The band of the Si-O stretch of OH bonded to Si (mixed with the bend of OH bonded to Si; motion of the slab's own bonds; the higher in wavenumber of 2 such; one mode per cell) at the reacting site after the step O-H* + Si(nPr)Cl3 → O-Si(nPr)Cl2* + HCl on amorphous SiO2 with 4.1 OH/nm² (in-plane cell area of 1.5 nm²) was studied in GGA-PBEsol (remark: such values missed their lab check in r2SCAN+rVV10; one small patch, and a learned potential made the glass; the product may have lower forms), where its harmonic wavenumber equals 951 1/cm.